Crystal, Symmetry, Method, Remark, "Energy barrier for NH3(ads) dissociation from a machine learning force field (MLFF), with structures optimised by the same model [eV]", MLIP transition-state energy for NH3 dissociation on MLIP-relaxed structures [eV], co-adsorption energy of neighbouring NH3 fragments from a machine-learning interatomic potential at its own optimised geometries [eV]
Ti3SnO (130), Cmcm, "PET-MAD, on structures that it relaxed and DFT didn't", "on (130), next to Ti", 0.83, -0.298, -2.04